First-principles data

compound; space group; functional; result
intermetallic LiPdGa; P-3m1, no. 164; r2SCAN meta-GGA; "palladium 4d density of states at the Fermi energy per eV per palladium atom 0.20; gallium 4s density of states at the Fermi energy per eV per gallium atom 0.090; gallium 4p density of states at the Fermi energy per eV per gallium atom 0.46"
Tb3NiSi2; Pnma; r2SCAN meta-GGA; "terbium 5d density of states at the Fermi energy per eV per terbium atom 0.49; nickel 3d density of states at the Fermi energy per eV per nickel atom 0.28; silicon 3p density of states at the Fermi energy per eV per silicon atom 0.18"
LaYIr2Ge4 (lanthanum yttrium iridium germanide); Immm, no. 71; r2SCAN meta-GGA; "lanthanum 5d density of states at the Fermi energy per eV per lanthanum atom 0.53; lanthanum 4f density of states at the Fermi energy per eV per lanthanum atom 0.068; yttrium 4d density of states at the Fermi energy per eV per yttrium atom 0.35; iridium 5d density of states at the Fermi energy per eV per iridium atom 0.38; germanium 4s density of states at the Fermi energy per eV per germanium atom 0.023; germanium 4p density of states at the Fermi energy per eV per germanium atom 0.24"
intermetallic BaNi2In5; Immm, no. 71; r2SCAN meta-GGA; "barium 5d density of states at the Fermi energy per eV per barium atom 0.27; nickel 3d density of states at the Fermi energy per eV per nickel atom 0.36; indium 5s density of states at the Fermi energy per eV per indium atom 0.037; indium 5p density of states at the Fermi energy per eV per indium atom 0.23"
intermetallic La2NiRu; P2_1/m, no. 11; r2SCAN meta-GGA; "lanthanum 5d density of states at the Fermi energy per eV per lanthanum atom 0.28; lanthanum 4f density of states at the Fermi energy per eV per lanthanum atom 0.029; nickel 3d density of states at the Fermi energy per eV per nickel atom 0.28; ruthenium 4d density of states at the Fermi energy per eV per ruthenium atom 0.33"
intermetallic MgAg6Ga4; P-6m2, no. 187; r2SCAN meta-GGA; "silver 4d density of states at the Fermi energy per eV per silver atom 0.063; gallium 4s density of states at the Fermi energy per eV per gallium atom 0.087; gallium 4p density of states at the Fermi energy per eV per gallium atom 0.47"
La4SiBi2; I-42d, no. 122; r2SCAN+rVV10; "lanthanum 5d density of states at the Fermi energy per eV per lanthanum atom 0.94; lanthanum 4f density of states at the Fermi energy per eV per lanthanum atom 0.080; silicon 3p density of states at the Fermi energy per eV per silicon atom 0.12; bismuth 6s density of states at the Fermi energy per eV per bismuth atom 0.006; bismuth 6p density of states at the Fermi energy per eV per bismuth atom 0.10"
La4RhPSe2; P2/m, no. 10; r2SCAN+rVV10; "lanthanum 5d density of states at the Fermi energy per eV per lanthanum atom 1.23; lanthanum 4f density of states at the Fermi energy per eV per lanthanum atom 0.11; rhodium 4d density of states at the Fermi energy per eV per rhodium atom 0.41; phosphorus 3p density of states at the Fermi energy per eV per phosphorus atom 0.11; selenium 4p density of states at the Fermi energy per eV per selenium atom 0.055"
Y4SnGe2 (yttrium tin germanide); I-42d, no. 122; r2SCAN meta-GGA; "yttrium 4d density of states at the Fermi energy per eV per yttrium atom 0.13; tin 5s density of states at the Fermi energy per eV per tin atom 0.001; tin 5p density of states at the Fermi energy per eV per tin atom 0.011; germanium 4s density of states at the Fermi energy per eV per germanium atom 0.001; germanium 4p density of states at the Fermi energy per eV per germanium atom 0.008"
TaRh3Zn2; P4/mmm; r2SCAN meta-GGA; "tantalum 5d density of states at the Fermi energy per eV per tantalum atom 0.39; rhodium 4d density of states at the Fermi energy per eV per rhodium atom 0.32; zinc 3d density of states at the Fermi energy per eV per zinc atom 0.006"
Mn2Pd5Au; Pbam; r2SCAN meta-GGA; "manganese 3d density of states at the Fermi energy per eV per manganese atom 0.20; palladium 4d density of states at the Fermi energy per eV per palladium atom 0.64; gold 5d density of states at the Fermi energy per eV per gold atom 0.20"
intermetallic SrPdIn; Pbcm, no. 57; r2SCAN meta-GGA; "strontium 4d density of states at the Fermi energy per eV per strontium atom 0.37; palladium 4d density of states at the Fermi energy per eV per palladium atom 0.14; indium 5s density of states at the Fermi energy per eV per indium atom 0.064; indium 5p density of states at the Fermi energy per eV per indium atom 0.56"
Ca2Au6Sn3; P-62m; r2SCAN meta-GGA; "calcium 3d density of states at the Fermi energy per eV per calcium atom 0.30; gold 5d density of states at the Fermi energy per eV per gold atom 0.093; tin 5s density of states at the Fermi energy per eV per tin atom 0.051; tin 5p density of states at the Fermi energy per eV per tin atom 0.49"
intermetallic LaY2Ga; P4/mmm, no. 123; r2SCAN meta-GGA; "lanthanum 5d density of states at the Fermi energy per eV per lanthanum atom 0.54; lanthanum 4f density of states at the Fermi energy per eV per lanthanum atom 0.077; yttrium 4d density of states at the Fermi energy per eV per yttrium atom 0.52; gallium 4s density of states at the Fermi energy per eV per gallium atom 0.028; gallium 4p density of states at the Fermi energy per eV per gallium atom 0.30"
intermetallic EuGaAl3; I4mm, no. 107; r2SCAN meta-GGA; "europium 5d density of states at the Fermi energy per eV per europium atom 0.30; europium 4f density of states at the Fermi energy per eV per europium atom 0.27; gallium 4s density of states at the Fermi energy per eV per gallium atom 0.068; gallium 4p density of states at the Fermi energy per eV per gallium atom 0.19; aluminum 3p density of states at the Fermi energy per eV per aluminum atom 0.15"
intermetallic BaPd6In4; P-6m2, no. 187; r2SCAN meta-GGA; "barium 5d density of states at the Fermi energy per eV per barium atom 0.54; palladium 4d density of states at the Fermi energy per eV per palladium atom 0.23; indium 5s density of states at the Fermi energy per eV per indium atom 0.072; indium 5p density of states at the Fermi energy per eV per indium atom 0.46"
intermetallic Sr3Pt2Bi3; Cmcm, no. 63; r2SCAN+rVV10; "strontium 4d density of states at the Fermi energy per eV per strontium atom 0.21; platinum 5d density of states at the Fermi energy per eV per platinum atom 0.30; bismuth 6s density of states at the Fermi energy per eV per bismuth atom 0.030; bismuth 6p density of states at the Fermi energy per eV per bismuth atom 0.38"
YInPo2; R-3m, no. 166; r2SCAN+rVV10; "yttrium 4d density of states at the Fermi energy per eV per yttrium atom 0.052; indium 5s density of states at the Fermi energy per eV per indium atom 0.001; indium 5p density of states at the Fermi energy per eV per indium atom 0.001; polonium 6p density of states at the Fermi energy per eV per polonium atom 0.002"
Ta2VB6; P6/mmm; r2SCAN meta-GGA; "tantalum 5d density of states at the Fermi energy per eV per tantalum atom 0.54; vanadium 3d density of states at the Fermi energy per eV per vanadium atom 1.18; boron 2p density of states at the Fermi energy per eV per boron atom 0.10"
Nb4Mo11B20 (niobium molybdenum boride); Immm, no. 71; r2SCAN meta-GGA; "niobium 4d density of states at the Fermi energy per eV per niobium atom 0.44; molybdenum 4d density of states at the Fermi energy per eV per molybdenum atom 0.80; boron 2p density of states at the Fermi energy per eV per boron atom 0.090"
TiMoAs4 (titanium molybdenum arsenide); Cm, no. 8; r2SCAN meta-GGA; "titanium 3d density of states at the Fermi energy per eV per titanium atom 0.13; molybdenum 4d density of states at the Fermi energy per eV per molybdenum atom 0.077; arsenic 4s density of states at the Fermi energy per eV per arsenic atom 0.002; arsenic 4p density of states at the Fermi energy per eV per arsenic atom 0.030"
CsNiTc2O8; P-1; r2SCAN+U; "nickel 3d density of states at the Fermi energy per eV per nickel atom 0.32; technetium 4d density of states at the Fermi energy per eV per technetium atom 1.06; oxygen 2p density of states at the Fermi energy per eV per oxygen atom 0.24"
Mg2InN (magnesium indium nitride); P6_3/mmc, no. 194; r2SCAN meta-GGA; "indium 5s density of states at the Fermi energy per eV per indium atom 0.090; indium 5p density of states at the Fermi energy per eV per indium atom 0.68; nitrogen 2p density of states at the Fermi energy per eV per nitrogen atom 0.12"
intermetallic ScCrFe; C2/m, no. 12; r2SCAN meta-GGA; "scandium 3d density of states at the Fermi energy per eV per scandium atom 0.71; chromium 3d density of states at the Fermi energy per eV per chromium atom 0.41; iron 3d density of states at the Fermi energy per eV per iron atom 0.53"